Computed values

AgAuTiMg [F-43m] / EAM (force field) (remark: without LO-TO splitting) / highest Γ-point phonon frequency 287 1/cm
Sn₂InAg [P4/mmm] / HSEsol / N(E) within ~0.2 eV of EF 0.312 states/eV per atom / mean carrier speed at the Fermi energy 10.66 10⁵ m/s
H2Sb2ZrO6 [P-3m1] / r2SCAN+D3(BJ) / orientationally averaged effective hole mass (harmonic average) 2.409 m_0
zincblende SiGe, at 3 GPa / r2SCANh / calculated band-gap energy 1.15 eV; vs measured: Si0.5Ge0.5 (alloy, amorphous): optical gap = 1.45 eV (film, hydrogenated a-Si,Ge:H, about 50 at.% Ge, glow discharge, Tauc plot)
AlMg₃N₃ [P4/mmm] / PBEsol / calculated band-gap energy 0.00 eV
Pt₄Si₃Ge [Pm], -3% axial strain along [001] at fixed cross-section / r2SCAN+rVV10 / N(E) within ~0.2 eV of EF 0.215 states/eV per atom / E_strained − E_unstrained 13.40 meV per atom / applied uniaxial stress (σ > 0 for tension) -9.717 GPa
W3S5Se [P3m1] / GFN1-xTB (tight binding) (remark: doubtful: it relaxed to a cell whose proportions differ from the given one's by over 8%) / compression modulus 61 GPa
beta-Si₃N₄, +1.5% biaxial strain parallel to (0001), zero out-of-plane strain / PBEsol / E_strained − E_unstrained 8.567 meV per atom / direction-averaged in-plane stress σip (positive for tension) 8.502 GPa
CuTaHf [P4/nmm] / HSE06 / N(E) within ~0.2 eV of EF 0.649 states/eV per atom / isotropic shear modulus μ (Hill approximation) 63.45 GPa / isotropic Young's modulus in the Voigt–Reuss–Hill (VRH) scheme 166.0 GPa / single-crystal elastic constant C11 203.6 GPa / single-crystal elastic constant C12 100.4 GPa / single-crystal elastic constant C13 118.2 GPa
In₃Ta [I4/mmm] / r2SCAN+SOC / N(E) within ~0.2 eV of EF 0.222 states/eV per atom
HfMoGe [Pnma], +1.5% uniaxial strain along [010] / HISS / N(E) within ~0.4 eV of EF 0.282 states/eV per atom / E_strained − E_unstrained 1.515 meV per atom / applied uniaxial stress (σ > 0 for tension) 2.146 GPa
MgRhCuGa [F-43m] / HSE06 / single-crystal elastic constant C44 76.90 GPa / polycrystalline Poisson's ratio ν (Hill average) 0.375
GaNb₂ [I4/mmm] / LDA / N(E) within ~0.2 eV of EF 1.000 states/eV per atom / mean carrier speed at the Fermi energy 2.844 10⁵ m/s
D022 Ni₃V, ε_[001] = -0.8%, uniaxial / MEAM (force field) (remark: without LO-TO splitting) / highest Γ-point phonon frequency 427 1/cm
t-HfO₂, ε_[110] = -1%, uniaxial / PBEsol / long-wavelength index of refraction (isotropic average) 2.276; vs measured: unstrained HfO2 (phase not stated): refractive index = 1.95 (infrared)
SrMg2PAs [P3m1] / WC / calculated direct band gap 1.829 eV
Ge₂Si₂C [R3m], (0001) biaxial strain, ε = -1.2% / TM / calculated band-gap energy 0.00 eV
GeS [P2₁/m] / LDA (remark: doubtful: the cells may differ in a second way, such as a distortion that only some of them made, so their differences needn't come from the stated change) / calculated band-gap energy 0.00 eV; vs measured: GeS (orthorhombic, Pnma): band gap = 1.65 eV (direct)
In4NPAs2 [P-42m] / HSE12s / compression modulus 77 GPa
VGaO₄ [P2/c], in the GaTaO₄ lattice / HSE06 (remark: without LO-TO splitting) / highest Γ-point phonon frequency 798 1/cm
NiSe₆Br₂ [P-1] / r2SCAN+rVV10 (remark: doubtful) / effective mass of electrons 0.97 m_0
SnInNb₆ [Pm-3], +2% axial strain along [001] at fixed cross-section / PBEsol / N(E) within ~0.2 eV of EF 1.475 states/eV per atom / E_strained − E_unstrained 5.323 meV per atom / applied uniaxial stress (σ > 0 for tension) 4.442 GPa
Ti₂Ba₃S₇ [I4/mmm], at 0.5 GPa / LDA / N(E) within ~0.4 eV of EF 0.270 states/eV per atom
Sr2CdBiSb [Cmc21] / PBEsol / formation energy -0.80 eV/atom